DFT results

WMo7 (space group P4/mmm) by r2SCAN → shear modulus 132 GPa, Young's modulus 343 GPa
cubic ordered Hf$_{0.5}$Zr$_{0.5}$Os (space group Fm-3m, no. 225) by r2SCAN → shear modulus 119 GPa, Young's modulus 305 GPa
G-phase Zr$_{6}$Ni$_{16}$Ge$_{7}$ by r2SCAN → shear modulus 91 GPa, Young's modulus 236 GPa
orthorhombic AgSbSe (space group Pnma, no. 62) by r2SCAN → shear modulus 11 GPa, Young's modulus 31 GPa